DFT results

hexagonal gallium mononitride, hydrogen-nitrogen pair (H(i)–N(i)), charge +1, spin 1/2, about C1 symmetry, nucleus: Ga with 4 N at 1.91 to 1.92 Å, 1.91 Å from the atom with the most spin by HSE06 hybrid DFT (remark: the isotropic part lacks core polarization) → smallest-magnitude principal value of the ⁶⁹Ga hyperfine tensor -64.8 MHz, gallium-69 hyperfine parameter along the principal axis of second-strongest coupling -66.4 MHz, ⁶⁹Ga principal hyperfine coupling constant (largest in magnitude) -71.1 MHz